CsRbTi4C2P2 (I4mm) / PBE / energy of mixing from RbTi2CP and CsTi2CP in the P4mm structure 3.523 meV/atom